With DFT (r2SCAN), we obtain for an O atom (bonded to 3 In; 3.74 Å from the defect) at interstitial H (charge -1; as a hydroxyl; nearest metals Zn at 2.3 Å, Ga at 2.3 Å, In at 2.5 Å, Ga at 2.8 Å and In at 2.8 Å) in a-InGaZnO<sub>4</sub> model prepared by cooling at 3 K/ps (remark: not checked against measurements; a learned potential made the glass; it may ionize in a larger cell; metals trap two of the electrons, and in HSE06 such forms are almost never as stable as charge +1; without the cell's charged background, about 0.2 eV higher per unit of positive charge; with the core hole its sign may differ) an initial-state O 1s binding-energy shift (relative to its element's mean in the defect-free film) of -0.57 eV and an initial-state O 1s binding-energy shift (relative to the same atom without the defect) of -0.11 eV.